{"compound": "diffusion of the interstitial C along the Σ11 (113)[1-10] symmetric tilt grain boundary in fluorite CoSi2", "method": "r2SCAN", "remark": "not checked against measurements; the defect's lowest form includes an antisite, and might come apart; some host atoms leave their sites in the lowest form", "migration barrier along the easiest direction, referenced to bulk [eV]": -0.29, "migration barrier in the easiest direction minus the bulk's, plus the segregation energy [eV]": -1.12}
{"compound": "CH3OH(ads) → CH3O(ads) + H(ads) on Ru(10-15) with 1.2 nm⁻² of preadsorbed 2,3-dimethylbutadiene", "system": "1.69 nm² cell, dmbd: 2,3-dimethylbutadiene", "method": "rev-vdW-DF2", "remark": "this method missed its lab check on clean surfaces' barriers; any barrier to entering the layer is left out", "transition-state energy relative to the gas-phase reactant [eV]": -0.53}
{"compound": "CO2 adsorbed on Ge(100)-(2×1), with one H on each dimer atom", "system": "coverage 0.78 per nm², intact", "method": "ωB97M-V//r²SCAN+rVV10", "remark": "not checked against measurements", "adsorption energy, negative when adsorption is favourable [eV]": -0.22}
{"compound": "Cl adatom on O-precovered, Si-terminated Mo3Si(110) (11.8 O/nm²)", "system": "1.35 nm² cell", "method": "rev-vdW-DF2", "remark": "this method missed its lab check on clean surfaces; the surface itself rearranges; the layer has a lower arrangement that the search missed", "surface binding energy of the adsorbate, Eb (negative if bound) [eV]": -3.43}
{"compound": "rock-salt MgO with 4 Ga for Mg and 2 Mg vacancies in 16 formula units", "system": "lowest arrangement found, stress-free, space group C2/m", "method": "r²SCAN+rVV10", "remark": "not checked against measurements", "oxygen character of the valence-band-edge states": 0.95}
{"compound": "the aqueous cleavage of the Ge-N bond of GeF3-NH2 (a cluster model of the oxidised surface of a nitride of Ge) by F⁻", "system": "3 further explicit waters, etchant at 1 mol/L, associative path", "method": "DLPNO-CCSD(T)/CBS//B3LYP-D4 plus ωB97M-V/SMD solvation", "remark": "this method missed its lab check", "Gibbs energy change ΔG for forming the prereaction complex from the separated reactants at 25 °C [kJ mol⁻¹]": 25.6, "Gibbs energy change from the separated reactants to the first intermediate (adduct) at 25 °C [kJ mol⁻¹]": 2.4, "TS2 free energy vs. free reactants (2 H transfers, 25 °C) [kJ mol⁻¹]": 24.2, "G(INT2, adduct) − G(separated reactants) at 25 °C [kJ mol⁻¹]": -23.3, "relative free energy of TS3 (2 H transfers, 25 °C, isolated reactants = 0) [kJ mol⁻¹]": -5.5, "ΔG(INT3, adduct) vs. separated reactants at 25 °C [kJ mol⁻¹]": -33.6}
{"compound": "O vacancy with 2 Y substituting for 2 adjacent Hf near the monoclinic HfO2(001)/amorphous SiO2 interface", "system": "0.7 Å into the monoclinic HfO2 from interface 1", "method": "HSE06", "remark": "one site in one model", "net magnetic moment (spin only) in charge state -1 [μ_B]": 1, "maximum on-site spin moment from Hirshfeld partitioning, on Y, charge state -1 [μ_B]": 0.37}
{"compound": "bare (0001) surface of α-Al2O3", "system": "surface Al atom (bonded to 3 O, and to C of the adsorbate; 0.3 Å above the adsorbate-free surface's top heavy atom) beside intact adsorbed BMe3, coverage 0.73 per nm²", "method": "r²SCAN on r²SCAN+rVV10 geometries", "ground-state partial charge on Al from Bader analysis [e]": 2.47, "final-state Bader charge of Al, including the core-hole charge [e]": 2.91}
{"compound": "β-Si3N4(0001) with OH and NH coverages of 6.0 and 6.0 nm⁻²", "system": "gain peak (mostly the O-H stretch of hydrogen-bonded OH bonded to Si) in the infrared difference spectrum (after less before, reacting groups only, field normal to the surface, 20 cm-1 line width) of the step O-H* + Hf(NMe2)4 → O-Hf(NMe2)3* + HNMe2, 1.5 nm² cell", "method": "r²SCAN+rVV10", "remark": "such values missed their lab check in r2SCAN+rVV10; the product may have lower forms", "harm. freq. [cm^-1]": 3471}
{"compound": "amorphous indium gallium zinc oxide with an atomic ratio of In:Ga:Zn = 2:3:1", "system": "H atom (neighbours Ga at 1.59 Å (which has 3 O); nearest O at 2.53 and 2.59 Å) at an O vacancy holding two H (charge +2; as one H on metal and a hydroxyl; the missing O was bonded to 1 In and 2 Ga; nearest metals Ga at 1.8 Å, In at 2.2 Å, Ga at 2.5 Å, Ga at 3.4 Å and Ga at 3.8 Å)", "method": "r2SCAN", "remark": "such values missed their lab check, which had only other elements; a learned potential made the glass", "nuclear quadrupole coupling constant C_Q of ²H [MHz]": 0.065, "ηQ": 0.17}
{"compound": "amorphous HfO2 film on amorphous In2O3", "system": "O vacancy with 2 La in place of 2 Hf beside it (charge +2; 1.5 Å into the amorphous HfO2 from the interface; nearest its centre are La at 1.7 Å, La at 1.7 Å and O at 2.1 Å) in a stack", "method": "PBEsol on HSE06 geometries", "remark": "atoms' shifts narrowly missed their lab check; one small model of the interface; includes a wider rearrangement of the stack", "defect-induced initial-state Hf 4f core-level shift for one atom 3.2 Å from the defect center [eV]": -0.08, "defect-induced initial-state In 3d core-level shift for one atom 3.3 Å from the defect center [eV]": 0.28, "defect-induced initial-state O 1s core-level shift for one atom 3.4 Å from the defect center [eV]": 0.07, "defect-induced initial-state O 1s core-level shift for one atom 3.5 Å from the defect center [eV]": 0.25, "defect-induced initial-state O 1s core-level shift for one atom 3.6 Å from the defect center [eV]": 0.33, "defect-induced initial-state O 1s core-level shift for one atom 3.7 Å from the defect center [eV]": 0.25}
{"compound": "CdS:In (wurtzite, P6₃mc) with In replacing 1.39% of the Cd atoms (2.8×10²⁰ cm⁻³)", "system": "periodic array of neutral dopants, at the undoped r2SCAN+rVV10 lattice, no spin-orbit coupling", "method": "LAK on r²SCAN geometries", "remark": "not checked against measurements", "number of conduction electrons per impurity atom": 1}
{"compound": "W", "space_group": "Pm-3n", "system": "I trapped at a vacancy, the lowest of the inequivalent W sites, I next to 14 W", "method": "r2SCAN", "shortest I-W interatomic distance [angstrom]": 2.58, "distance from I to the nearest ideal W lattice site (vacant) [angstrom]": 0.00}
{"compound": "amorphous HfO2 with a surface fluorine density of 6.7 nm⁻²", "system": "surface Hf atom (bonded to 5 F and O, and to Cl of the adsorbate; 1.8 Å below the adsorbate-free surface's top heavy atom) beside intact adsorbed ZrCl4, coverage 0.84 per nm²", "method": "r²SCAN on r²SCAN+rVV10 geometries", "remark": "one small patch, and a learned potential made the glass; the surface is metastable, as it has a lower form; a bond of the surface opens", "ground-state partial charge on Hf from Bader analysis [e]": 2.73, "final-state Bader charge of Hf, including the core-hole charge [e]": 2.93}
{"compound": "the reaction Ir(C2H4)2(acac)* → Ir(C2H4)2* + acac* on Ir(211) precovered with 2.2 Si per nm²", "system": "1.82 nm² cell, acac: acetylacetonate", "method": "r²SCAN+rVV10//rev-vdW-DF2", "remark": "the same calculation in rev-vdW-DF2 missed its lab check on clean surfaces' barriers; an adsorbed state may be short-lived", "activation energy (Ea) relative to the adsorbed reactant state [eV]": 0.62}
{"compound": "bond scission CH2CO* → CH2* + CO* on Si-terminated MnP-structure RhSi(011) (b < a < c) bearing 15.2 Si per nm²", "system": "1.58 nm² cell", "method": "harmonic transition-state theory on r²SCAN+rVV10//rev-vdW-DF2", "remark": "the same calculation in rev-vdW-DF2 missed its lab check on clean surfaces' barriers; an adsorbed state may be short-lived; the surface itself rearranges", "log10 of the site-normalized backward rate constant in s⁻¹ at unit coverages, 300 °C": -0.4}